Simulation summary

(221̄)-oriented GaAgGe₂O₆ surface in C2/c / DFT (r2SCAN) / E_surf: 0.97 J/m²
Ru2ZnSn in Fm-3m, (110) surface / RPBE / RPBE adsorption energy of H: -0.54 eV / energy of adsorption of OH (GGA-RPBE): 0.10 eV / ΔE(*H) − ΔE(*OH) (GGA-RPBE): -0.64 eV
SnMgCu₂Se₄ in I4̄2m / hybrid DFT (HSE06) / theoretical direct gap Eg^dir: 0.98 eV / theoretical band gap including spin-orbit coupling: 0.90 eV
AgTlF₂ in Pnma / hybrid DFT (HSE06) / theoretical band gap Eg: 2.94 eV
SnPdCa₃O₆ in C2/c / hybrid DFT (HSE06) / theoretical band gap Eg: 3.62 eV
(110)-oriented AlRuSc₂ surface in Fm3̄m / DFT (r2SCAN) / E_vac − EF: 3.80 eV
Ir₃SrKSi₃ in P4/nmm / r²SCAN+rVV10 / volume: 19.6 Å^3/atom
(110)-oriented BeBaGeO₄ surface in Pna2₁ / DFT (r2SCAN) / E_surf: 0.83 J/m²
Ta2CSe in P3m1 / DFT (r2SCAN) / shear modulus G: 52 GPa / tensile modulus: 126 GPa
Zn16PdTi15O48 in R3 / r²SCANh / volume: 10.2 Å^3/atom
RhZr24O47 in P1, (001) surface / DFT-PBEsol / E_surf: 1.32 J/m²
Cd4Ti5N4 in P-3m1 / DFT (r2SCAN) / net magnetization: 0.00 μ_B/atom
(310)-oriented Bi₃GeVMoO₁₂ surface in Cc / DFT (r2SCAN) / E_surf: 0.51 J/m²
FeK₂Si₃O₉ in P1̄ / r²SCAN+U / volume: 12.9 Å^3/atom
Zn2InAsTe2 in Imm2 / r²SCAN+rVV10 / ρ: 5.66 g/cm^3 / E_hull (compound itself excluded from the hull): 16 meV/atom / cohesion energy: 2.81 eV atom⁻¹
RbAlAs2S5 in P1, (001) surface / DFT (r2SCAN) (remark: may be polar) / E_surf: 0.45 J/m²